Calculated properties

hexagonal CuI(10-10)/hexagonal MoTe<sub>2</sub>(0001) junction | r²SCAN+rVV10 with HSE06 band edges | valence-band edge of the film above that of the substrate -0.139 eV | conduction-band edge of the film above that of the substrate 1.25 eV
ZrN–Ge(001) interface | r2SCAN | specific interfacial energy 1.70 J/m2
P-3m1 Tm2O2S(0001) on Fm-3m KCl(100) | r²SCAN+rVV10 with HSE06 band edges (remark: 4f levels left out) | valence-band edge of the film above that of the substrate 2.04 eV | conduction-band edge of the film above that of the substrate -0.422 eV
1L-PtS<sub>2</sub>/1L-MoTeSe | r²SCAN+rVV10 with HSE06 band edges (remark: this method failed a lab check: barrier for holes) | valence-band edge of the bottom layer above that of the top layer 1.11 eV